Computed values

At the HSE06 level, Al substituting for Zn in LaPt2ZnSi in P4/nmm (25% Al) shows a D(E) averaged from about 0.4 eV below to about 0.4 eV above EF of 0.551 states/eV per atom.
When Nb3B4 (Immm) is measured, the work function is 3.89 eV (298 K). According to HSE06, orthorhombic Nb₃B₄ (100) in Immm (7.8 Å thick film) has a work function Φ of 4.0 eV.
According to r²SCAN+SOC, a neutral V_Ag center (site 2 of 3) in tetragonal Ca₂Ag₄Zn₃Al in P4̄m2 (pure-element reservoirs, 30-atom supercell) (remark: doubtful: it includes the strain energy of another functional's geometry) has a defect formation energy of 0.8 eV.
According to SCAN+rVV10, the (100) surface of BaAuNiSn2 in P4/nmm (4.7 Å film) (remark: doubtful: it includes the strain energy of another functional's geometry) has a surface energy γ of 0.8 J m⁻².
According to r²SCAN+SOC, Ga substituting for B (site 2 of 3) in HfFeB4 in Cmmm (1 in 16) has a D(E) averaged from about 0.4 eV below to about 0.4 eV above EF of 0.335 states/eV per atom.
According to HSE06, orthorhombic ScTi₃ (001) in Pmmn (5.2 Å thick film) has a D(E) averaged from about 0.2 eV below to about 0.2 eV above EF of 1.131 states/eV per atom.
According to HISS, a Pt_Pd center (11-fold site) in hexagonal ZrPd₆Si₄ in P6̄m2 (sublattice concentration 1/36) has a D(E) averaged from about 0.4 eV below to about 0.4 eV above EF of 0.288 states/eV per atom.
According to HSE06, an Al_Ge center in hexagonal CaLaPd₄Ge₂ in P6̄m2 (sublattice concentration 1/8) has an energy of substitution of -0.3 eV.